Simulation summary

According to optB86b-vdW, rutile TiO2 (P42/mnm) (-1.5% biaxial strain in the (100) plane) has a calculated smallest direct gap of 1.894 eV. In experiments on unstrained TiO2 (rutile, P42/mnm), the smallest direct gap is 3.2 eV.
According to LAK, WTiC₂ (R3̄m) has a DOS within ~0.2 eV of EF of 0.299 states/eV per atom and an average band velocity magnitude at EF of 6.093 10⁵ m/s.